Simulation summary

CsRb$_{2}$Au$_{3}$Bi$_{2}$ in No. 166
functional: rev-vdW-DF2
volume: 34.5 Å^3/atom

LiLa$_{2}$CuO$_{2}$S$_{2}$ in No. 115, +1.6% (100) biaxial strain
functional: HISS
calculated band gap: 3.70 eV

Rb$_{2}$NaAgTiS$_{4}$ in No. 21
functional: r2SCAN meta-GGA
theoretical density: 3.086 g/cc
average nearest-neighbor distance: 2.632 Å
unit-cell parameter a: 6.593 Å
length of lattice vector b: 13.24 Å
c lattice constant: 5.890 Å
S-site bond length averaged over the 3 nearest neighbours: 2.519 Å

TaNb2W2Ti in Cmmm
functional: HSE06 hybrid DFT
calculated band gap: 0.00 eV

GaAl$_{3}$N$_{3}$As in No. 156
functional: r2SCAN meta-GGA
DOS within ~0.2 eV of E$_{F}$: 0.085 states/eV per atom

Ga4Al3PAs6 in R3m, on the lattice of In4Al3PAs6
functional: GGA-PBEsol
remark: doubtful: the gap is so narrow that the bands may be crossed or inverted
calculated band gap: 0.11 eV

Ba$_{2}$CdB$_{2}$O$_{6}$ in No. 12, uniaxial ε_[010] = +3%, ε$_{⊥}$ = 0
functional: GGA-PBEsol
lowest optical phonon frequency at Γ (imaginary shown as negative): 74.61 cm⁻¹
mean high-frequency relative permittivity: 3.649
static refractive index n(0) averaged over directions: 1.910

ZrRuFeGe in No. 216
functional: RPA@r2SCAN
formation energy from the elements: -0.44 eV/atom

HfZr$_{2}$RuN$_{4}$ in No. 187, in the HfZr$_{2}$TiN$_{4}$ lattice
functional: GGA-PBEsol
DOS within ~0.2 eV of E$_{F}$: 0.511 states/eV per atom

Sc$_{2}$PtCuAl$_{4}$ in No. 38
functional: r2SCAN meta-GGA
formation energy from the elements: -0.79 eV/atom

chalcopyrite ZnSiN$_{2}$, (110)-plane biaxial strain: +3%, cell clamped out of plane
functional: PET-MAD-S 1.6 (machine-learned potential)
remark: without LO-TO splitting
top zone-centre optical mode: 828 cm⁻¹

Ge$_{2}$SnS$_{2}$Se in No. 156
functional: GGA-PBEsol
formation energy from the elements: -0.32 eV/atom

BaLa2Hg3 in P4/mmm, on the lattice of CaLa2Hg3
functional: PET-OMAD-S (machine-learned potential)
remark: without LO-TO splitting
top zone-centre optical mode: 107 cm⁻¹

Pd$_{7}$Hg in No. 225
functional: r2SCAN+SOC
volume: 15.5 Å^3/atom

Ba$_{2}$ZnO$_{2}$I$_{2}$ in No. 12
functional: r2SCAN meta-GGA
formation energy from the elements: -2.30 eV/atom

HfVTi$_{2}$N$_{4}$ in No. 25
functional: HSE06 hybrid DFT
volume: 9.7 Å^3/atom